Relaxed structures from a DFT study of As on In's site at the In core of the 90° Shockley partial in InP (F-43m)

They can include metastable forms and reference structures, such as a clean host or a free molecule. Learned potentials proposed many of the starting structures, and made any amorphous part.

The defect in the dipole's cell (AsIn287P288, charge -2), relaxed in r2SCAN:
576
Lattice="20.4103 -20.5032 0.021 22.9027 20.5032 -0.0398 0 0 16.707" pbc="T T T"
P 21.241 -17.52 0.046
In 23.63 -16.655 0.035
P 16.283 -14.084 0.035
P 23.52 -14.095 0.015
In 18.701 -13.236 0.027
P 11.414 -10.662 0.042
P 18.674 -10.672 0.015
In 13.835 -9.783 0.012
In 21.088 -9.821 0.005
In 8.944 -6.372 0.037
P 37.693 -3.918 0.012
P 8.845 -3.823 0.047
In 3.975 -2.988 0.047
P 39.781 -0.447 0.003
P 36.895 2.938 0.035
P 7.913 2.955 0.003
In 39.303 3.854 0.015
P 24.594 6.421 -0.02
P 31.887 6.357 0.026
In 27.019 7.262 -0.013
In 34.31 7.254 0.012
P 19.832 9.838 -0.006
P 27.048 9.824 -0.004
In 15.038 10.628 0.002
In 22.233 10.691 -0.009
In 29.47 10.677 0.01
P 15.004 13.173 0.048
P 22.183 13.246 0.003
P 29.434 13.239 0.004
In 17.389 14.041 -0.006
In 24.588 14.099 0
P 24.468 16.654 0.006
In 19.643 17.497 0.002
P 3.612 -0.44 0.092
In 1.195 0.432 0.071
In 31.888 3.77 0.063
In 33.203 -3.081 0.218
In 8.143 0.38 0.157
In 14.46 0.562 0.197
P 33.947 -0.613 0.838
In 12.025 0.563 1.607
P 35.973 -0.614 1.813
P 29.993 -0.496 1.912
In 25.373 0.445 1.947
P 29.454 -10.709 2.049
P 27.215 -3.867 2.036
P 12.756 -3.728 1.957
In 29.616 -3.04 2.036
P 22.927 -0.425 2.021
P 11.444 3.037 2.02
P 25.706 2.992 2.032
In 28.168 3.815 2.037
In 13.8 3.942 2.032
In 9.078 7.248 1.993
P 17.634 -17.506 2.137
In 20.04 -16.65 2.131
P 19.914 -14.093 2.114
P 27.084 -14.06 2.069
In 15.025 -13.266 2.122
In 22.319 -13.242 2.102
P 15.029 -10.68 2.107
P 22.284 -10.684 2.091
In 31.861 -9.911 2.06
In 10.213 -9.764 2.135
In 17.457 -9.823 2.104
In 24.683 -9.822 2.08
P 31.844 -7.377 2.059
P 17.507 -7.254 2.098
P 24.715 -7.267 2.071
P 10.228 -7.178 2.123
In 19.934 -6.403 2.085
In 27.118 -6.424 2.057
In 12.67 -6.301 2.051
P 5.223 -3.83 2.146
P 20.084 -3.841 2.077
In 36.512 -3.124 2.115
In 22.509 -2.967 2.052
In 15.275 -2.928 2.066
P 15.899 -0.441 2.092
In 18.268 0.427 2.088
In 40.866 0.444 2.112
P 4.389 2.978 2.106
P 18.502 2.985 2.061
In 35.546 3.708 2.101
In 6.749 3.9 2.059
In 20.895 3.861 2.063
P 35.505 6.315 2.091
P 20.999 6.419 2.072
P 28.243 6.387 2.066
P 13.848 6.473 2.062
In 30.678 7.238 2.116
In 16.25 7.27 2.072
In 23.404 7.279 2.074
P 16.245 9.812 2.089
P 23.432 9.837 2.085
P 30.703 9.821 2.098
In 18.632 10.68 2.087
In 25.845 10.691 2.088
P 18.576 13.23 2.101
P 25.807 13.251 2.095
In 20.965 14.093 2.092
In 28.223 14.116 2.099
P 20.833 16.646 2.099
In 23.221 17.511 2.088
P 22.871 20.062 2.088
In 34.227 -6.548 2.185
In 7.647 -2.924 2.172
In 4.748 0.43 2.207
P 33.025 2.882 2.209
P 34.165 -4.018 2.338
P 7.163 -0.403 2.341
In 32.309 0.403 2.516
P 12.393 -0.447 3.947
In 28.808 0.416 3.974
In 28.25 -9.886 4.14
P 28.239 -7.347 4.144
P 30.623 -4.091 4.104
P 23.664 -3.849 4.14
In 26.071 -2.99 4.119
In 11.652 -2.897 4.115
P 26.416 -0.442 4.089
P 39.575 -0.432 4.123
In 21.798 0.439 4.15
In 37.077 0.409 4.123
P 29.35 2.937 4.147
P 14.939 2.979 4.107
P 22.092 2.992 4.141
In 17.324 3.842 4.147
In 10.269 3.949 4.1
In 24.514 3.853 4.132
P 10.26 6.485 4.102
In 12.659 7.288 4.147
P 12.644 9.822 4.149
P 21.224 -17.52 4.223
In 23.619 -16.66 4.214
P 16.272 -14.103 4.208
P 23.504 -14.106 4.193
In 18.691 -13.251 4.201
In 25.898 -13.253 4.176
P 11.418 -10.683 4.213
P 18.67 -10.688 4.189
P 25.849 -10.704 4.167
In 13.832 -9.774 4.194
In 21.083 -9.834 4.18
P 21.127 -7.273 4.169
P 13.859 -7.19 4.171
In 30.653 -6.608 4.152
In 16.307 -6.371 4.189
In 23.534 -6.406 4.156
In 9.032 -6.241 4.217
P 37.668 -3.874 4.244
P 16.435 -3.808 4.188
P 9.073 -3.633 4.227
In 3.931 -2.999 4.219
In 18.898 -2.965 4.168
P 3.505 -0.459 4.237
P 19.372 -0.434 4.206
In 1.106 0.427 4.222
In 14.776 0.407 4.197
P 36.849 2.966 4.178
P 7.882 3.105 4.156
In 39.283 3.833 4.173
P 17.412 6.4 4.163
P 24.62 6.417 4.152
P 31.872 6.36 4.226
In 34.31 7.229 4.185
In 19.805 7.268 4.163
In 27.044 7.271 4.158
P 19.819 9.824 4.177
P 27.082 9.843 4.168
In 15.053 10.618 4.187
In 22.218 10.685 4.173
In 29.505 10.725 4.184
P 15.023 13.148 4.233
P 22.164 13.24 4.183
P 29.511 13.308 4.178
In 17.379 14.078 4.196
In 24.567 14.092 4.179
P 24.43 16.645 4.182
In 19.615 17.528 4.176
In 31.844 3.78 4.287
In 32.918 -3.146 4.405
In 8.366 0.585 4.39
P 32.196 -0.657 4.92
In 10.852 0.595 5.63
P 30.156 -0.671 5.852
P 29.443 -10.681 6.238
P 24.69 -7.287 6.248
In 27.096 -6.466 6.236
P 27.153 -3.913 6.216
P 20.098 -3.848 6.247
In 29.554 -3.163 6.177
In 22.522 -2.976 6.24
P 22.942 -0.437 6.245
In 25.356 0.45 6.224
In 40.778 0.426 6.249
P 11.442 3.043 6.155
P 18.503 2.985 6.235
P 25.693 2.997 6.232
In 20.906 3.849 6.23
In 28.143 3.837 6.225
In 13.832 3.867 6.205
P 13.842 6.421 6.219
P 21.006 6.411 6.244
In 9.061 7.284 6.196
In 23.412 7.27 6.241
P 17.596 -17.515 6.31
In 20.01 -16.667 6.308
P 19.898 -14.106 6.295
P 27.082 -14.071 6.276
In 22.306 -13.257 6.285
In 15.064 -13.23 6.302
P 15.047 -10.657 6.283
P 22.269 -10.697 6.272
In 31.852 -9.882 6.26
In 10.22 -9.776 6.303
In 17.472 -9.819 6.279
In 24.67 -9.84 6.256
P 31.831 -7.353 6.266
P 17.523 -7.257 6.266
P 10.233 -7.186 6.301
In 34.223 -6.525 6.328
In 19.946 -6.405 6.26
In 12.674 -6.31 6.286
P 5.211 -3.846 6.291
P 12.754 -3.728 6.293
In 36.443 -2.985 6.318
In 7.621 -2.918 6.291
In 15.258 -2.921 6.3
P 7.005 -0.429 6.343
P 36.055 -0.449 6.252
In 4.636 0.42 6.326
In 18.17 0.436 6.293
P 4.385 2.978 6.28
In 35.631 3.82 6.308
In 6.754 3.884 6.266
P 28.238 6.403 6.254
P 35.553 6.394 6.276
In 16.235 7.262 6.252
In 30.673 7.255 6.307
P 16.24 9.808 6.281
P 23.436 9.83 6.255
P 30.702 9.833 6.279
In 18.625 10.687 6.264
In 25.849 10.68 6.256
P 18.568 13.238 6.287
P 25.805 13.241 6.259
In 20.954 14.111 6.267
In 28.219 14.103 6.258
P 20.816 16.666 6.271
In 23.205 17.527 6.266
P 22.831 20.076 6.267
P 34.146 -4.005 6.416
P 15.729 -0.392 6.396
P 33.192 2.967 6.361
In 33.628 0.451 6.69
P 10.539 -0.471 7.952
In 29.173 0.396 8.137
P 26.649 -0.444 8.223
In 10.296 3.928 8.233
P 25.857 -10.681 8.348
In 28.258 -9.852 8.331
P 28.257 -7.311 8.332
In 30.657 -6.497 8.348
In 23.54 -6.402 8.342
P 30.655 -3.966 8.311
P 23.684 -3.841 8.331
In 18.927 -2.984 8.345
In 26.098 -2.968 8.314
In 11.278 -2.914 8.275
In 21.768 0.442 8.322
P 7.949 2.983 8.326
P 22.077 2.992 8.326
P 29.409 2.951 8.281
P 15.031 3.123 8.307
In 17.401 3.921 8.325
In 24.499 3.86 8.322
P 24.604 6.418 8.337
P 10.257 6.465 8.277
P 17.452 6.461 8.337
In 12.662 7.265 8.302
In 19.841 7.304 8.333
In 27.029 7.258 8.346
P 12.651 9.801 8.316
P 19.842 9.853 8.347
In 22.239 10.706 8.342
P 22.183 13.26 8.348
In 24.588 14.111 8.346
P 24.464 16.667 8.342
P 21.228 -17.525 8.394
In 23.622 -16.67 8.39
P 16.274 -14.098 8.394
P 23.511 -14.111 8.372
In 18.69 -13.245 8.386
In 25.895 -13.227 8.357
P 11.419 -10.678 8.398
P 18.669 -10.68 8.374
In 13.838 -9.796 8.381
In 21.083 -9.827 8.362
P 21.129 -7.265 8.355
P 13.886 -7.219 8.363
In 8.951 -6.369 8.39
In 16.329 -6.396 8.362
P 8.857 -3.814 8.394
P 16.483 -3.842 8.352
P 37.631 -3.85 8.409
In 3.972 -2.975 8.386
P 19.362 -0.45 8.353
P 39.671 -0.432 8.363
In 37.191 0.343 8.443
In 1.148 0.423 8.4
In 8.193 0.409 8.415
P 36.863 2.93 8.381
In 31.894 3.761 8.441
In 39.267 3.833 8.372
P 31.89 6.351 8.39
In 34.32 7.231 8.38
P 27.056 9.822 8.351
In 15.041 10.659 8.365
In 29.477 10.678 8.371
P 14.989 13.199 8.417
P 29.442 13.243 8.356
In 17.355 14.11 8.366
In 19.593 17.527 8.36
In 33.004 -3.064 8.491
P 3.587 -0.432 8.473
In 14.584 0.609 8.472
P 33.656 -0.705 8.871
In 12.065 0.621 9.613
P 12.739 -3.672 10.327
P 29.983 -0.511 10.347
In 25.404 0.432 10.315
P 11.447 3.047 10.291
P 27.099 -14.082 10.431
P 22.282 -10.689 10.447
P 29.456 -10.684 10.415
In 31.868 -9.888 10.423
In 24.68 -9.829 10.439
P 31.854 -7.357 10.419
P 24.707 -7.276 10.43
In 19.938 -6.403 10.445
In 27.109 -6.433 10.421
In 12.665 -6.265 10.416
P 27.197 -3.88 10.409
P 20.092 -3.842 10.446
In 22.519 -2.968 10.418
In 29.595 -3.043 10.406
In 15.273 -2.915 10.41
P 22.949 -0.429 10.398
In 40.875 0.434 10.435
P 18.507 2.985 10.416
P 25.718 2.984 10.394
In 28.184 3.802 10.397
In 6.779 3.871 10.397
In 20.9 3.86 10.417
In 13.801 3.959 10.361
P 21.004 6.418 10.424
P 28.251 6.379 10.424
P 13.849 6.489 10.407
In 9.075 7.281 10.372
In 16.252 7.285 10.423
In 23.408 7.284 10.425
P 16.245 9.827 10.446
P 23.437 9.844 10.433
In 18.632 10.695 10.433
In 25.85 10.702 10.437
P 18.574 13.242 10.44
P 25.816 13.265 10.438
In 20.963 14.104 10.436
In 28.234 14.133 10.447
P 20.835 16.652 10.43
In 23.222 17.514 10.428
P 22.884 20.062 10.435
P 17.626 -17.512 10.487
In 20.03 -16.658 10.482
P 19.915 -14.098 10.468
In 15.022 -13.272 10.484
In 22.318 -13.248 10.457
P 15.032 -10.683 10.474
In 10.219 -9.766 10.487
In 17.457 -9.823 10.464
P 17.511 -7.254 10.464
P 10.233 -7.175 10.476
In 34.219 -6.442 10.539
P 5.238 -3.806 10.484
In 7.662 -2.906 10.523
In 36.483 -2.879 10.505
P 15.851 -0.422 10.463
In 4.86 0.425 10.54
In 18.236 0.429 10.453
P 4.415 2.967 10.453
In 35.578 3.66 10.496
P 35.515 6.289 10.458
In 30.69 7.225 10.485
P 30.709 9.814 10.459
P 34.151 -3.914 10.622
P 36.033 -0.399 10.555
P 33.056 2.837 10.562
P 7.351 -0.353 10.687
In 32.397 0.314 10.776
P 12.132 -0.253 12.043
In 28.817 0.42 12.374
In 37.42 0.415 12.447
P 14.916 2.978 12.437
In 10.299 3.927 12.393
P 23.514 -14.109 12.545
In 25.908 -13.256 12.528
P 18.681 -10.676 12.546
P 25.859 -10.705 12.523
In 28.258 -9.878 12.509
In 13.826 -9.753 12.548
In 21.092 -9.826 12.535
P 21.135 -7.269 12.528
P 28.251 -7.338 12.508
P 13.849 -7.16 12.532
In 30.664 -6.584 12.506
In 16.302 -6.353 12.544
In 23.54 -6.403 12.516
P 30.65 -4.068 12.47
P 37.703 -3.869 12.54
P 16.414 -3.789 12.547
P 23.674 -3.848 12.508
In 18.883 -2.961 12.523
In 26.082 -2.99 12.496
In 11.607 -2.774 12.464
P 26.426 -0.444 12.472
In 1.168 0.432 12.546
In 14.582 0.418 12.504
In 21.768 0.439 12.503
P 29.363 2.939 12.516
P 22.083 2.99 12.499
P 7.919 3.094 12.526
In 17.307 3.838 12.491
In 24.508 3.853 12.483
In 39.309 3.858 12.538
P 17.403 6.396 12.51
P 24.616 6.418 12.504
P 10.276 6.466 12.456
In 34.317 7.226 12.534
In 12.668 7.29 12.501
In 19.798 7.263 12.509
In 27.04 7.275 12.504
P 12.649 9.826 12.508
P 19.821 9.818 12.517
P 27.08 9.848 12.518
In 15.049 10.649 12.537
In 22.219 10.686 12.52
In 29.504 10.73 12.535
P 22.171 13.241 12.524
P 29.509 13.314 12.529
In 17.389 14.093 12.535
In 24.574 14.097 12.525
P 24.445 16.651 12.522
In 19.658 17.521 12.534
P 21.241 -17.519 12.569
In 23.639 -16.664 12.559
P 16.296 -14.082 12.564
In 18.708 -13.236 12.554
P 11.42 -10.681 12.568
In 9.032 -6.242 12.567
P 9.066 -3.635 12.576
In 3.946 -2.993 12.564
P 3.583 -0.446 12.563
P 19.331 -0.428 12.573
P 39.84 -0.434 12.581
P 36.913 2.967 12.581
In 31.883 3.719 12.643
P 31.89 6.321 12.588
P 15.021 13.186 12.572
In 32.952 -3.106 12.728
In 8.507 0.631 12.85
P 32.287 -0.62 13.364
As 11.024 0.543 14.056
P 30.218 -0.633 14.245
P 11.4 2.905 14.442
In 29.609 -3.119 14.543
P 36.249 -0.463 14.542
P 19.917 -14.092 14.646
P 27.095 -14.069 14.629
In 15.072 -13.217 14.647
In 22.321 -13.244 14.634
P 22.283 -10.686 14.625
P 29.462 -10.697 14.598
P 15.05 -10.645 14.629
In 31.862 -9.87 14.619
In 17.475 -9.808 14.63
In 24.682 -9.826 14.607
P 24.711 -7.273 14.604
P 31.854 -7.333 14.62
P 17.521 -7.247 14.616
In 19.944 -6.401 14.612
In 27.117 -6.445 14.596
In 12.65 -6.241 14.63
P 27.206 -3.893 14.585
P 5.208 -3.843 14.646
P 20.089 -3.846 14.599
P 12.693 -3.641 14.649
In 22.511 -2.976 14.593
In 36.535 -3.012 14.626
In 7.626 -2.942 14.646
P 22.918 -0.436 14.592
In 18.054 0.436 14.629
In 25.322 0.462 14.568
In 40.971 0.456 14.646
P 4.402 2.982 14.633
P 18.469 2.978 14.585
P 25.687 3.005 14.584
In 13.812 3.798 14.556
In 20.879 3.843 14.58
In 6.773 3.887 14.639
In 28.135 3.857 14.566
P 13.815 6.365 14.571
P 20.993 6.406 14.594
P 28.234 6.418 14.603
P 35.56 6.412 14.636
In 16.21 7.232 14.6
In 9.086 7.257 14.564
In 23.401 7.268 14.59
In 30.675 7.254 14.643
P 16.229 9.785 14.62
P 23.43 9.829 14.605
P 30.703 9.834 14.627
In 18.621 10.657 14.608
In 25.843 10.682 14.607
P 18.583 13.207 14.612
P 25.802 13.243 14.611
In 20.97 14.088 14.62
In 28.218 14.104 14.613
P 20.855 16.64 14.624
In 23.24 17.514 14.623
P 22.971 20.07 14.634
P 17.635 -17.504 14.675
In 20.041 -16.651 14.662
In 10.219 -9.765 14.651
P 10.229 -7.175 14.653
In 34.245 -6.494 14.681
In 15.213 -2.892 14.651
P 7.09 -0.431 14.699
P 15.573 -0.35 14.729
In 4.698 0.428 14.666
In 35.676 3.844 14.655
P 34.203 -3.953 14.76
P 33.251 2.923 14.751
In 33.916 0.431 15.065
In 29.113 0.434 16.451
P 10.499 -0.426 16.64
P 26.616 -0.429 16.567
In 37.377 0.393 16.62
P 29.397 2.976 16.627
In 10.294 3.786 16.607
P 10.268 6.357 16.623
In 25.902 -13.201 16.701
P 25.878 -10.652 16.696
In 28.286 -9.825 16.68
P 21.133 -7.26 16.704
P 28.308 -7.271 16.684
P 13.878 -7.208 16.685
In 16.321 -6.384 16.706
In 23.543 -6.398 16.691
In 30.711 -6.431 16.697
P 30.792 -3.869 16.672
P 16.462 -3.829 16.689
P 23.687 -3.837 16.678
In 18.907 -2.978 16.689
In 26.097 -2.958 16.656
In 11.24 -2.848 16.699
P 19.323 -0.442 16.662
In 21.731 0.446 16.654
P 22.061 2.994 16.674
P 14.986 3.072 16.675
In 17.359 3.894 16.679
In 24.484 3.865 16.667
P 17.433 6.438 16.687
In 12.652 7.226 16.658
In 19.824 7.287 16.686
P 12.647 9.769 16.666
